{"compound": "the second transition state in the aqueous cleavage of the Ga-O bond of Ga(OH)F(H2O)-OGa(OH)2(H2O) (a cluster model of Ga2O3) by H2O2 (keeping its O-O bond)", "system": "3 further explicit waters, etchant at 1 mol/L, a path on which the metal first binds the new group; at this point: 2 H transfers", "method": "ωB97M-V/SMD//B3LYP-D4", "Wiberg index of the scissile Ga–O bond to the leaving group": 0.45, "charge of the central Ga in Knizia's intrinsic atomic orbital scheme [e]": 1.36, "q_IAO(leaving O) [e]": -0.81}